Calculated properties

r2SCAN+rVV10 predicts that BSeF in P3m1 has an exfoliation energy of 16.2 meV/Å², an exfoliation energy of 50 meV/atom, a layer step in vacuum level of 1.64 eV and a layer thickness between outermost nuclei of 2.25 Å.
HSE06 gives Sc₃VO₆(101̄1) in R3̄ (outermost layer half a plane of V, subsurface O, from the bulk band edges) an electron affinity of 2.4 eV.
r2SCAN gives a small hole polaron in Pb₅Zr₄TiO₁₅ in Cm a trapping energy of 0.29 eV, a level above valence band of 1.28 eV, a distortion energy of 0.99 eV and a hopping barrier of 0.19 eV.
r2SCAN+U predicts that Ti₃NbO₈(100) in P2/m (outermost layer half a plane of O, subsurface half a plane of Ti, half a plane of O and O) has an outer atoms move out from slab middle (O) of 0.12 Å.
r2SCAN predicts that RbOH(010) in Cmc2₁ (outermost layer H, subsurface O) has a tensile surface stress averaged over directions of 0.1 N/m.
r2SCAN gives the (100) surface of BaLaCuO2(BO3) in P4bm (ending in half a plane of O over O, from the bulk band edges) an ionization potential of 5.5 eV.
r2SCAN gives double perovskite Ba₂MgWO₆(100) (outermost layer MgWO₄, subsurface O and, on the other side, outermost layer O, subsurface 2 Ba) a mean surface energy of 1.24 J/m², a filled surface states above valence top of 1.06 eV and a mean tensile surface stress averaged over directions of 1.8 N/m.
HSE06 predicts that a random alloy of Ga0.756In0.244Sb in F-43m has a calculated band gap with spin-orbit coupling of 0.44 eV and a calculated gap bowing of 0.50 eV.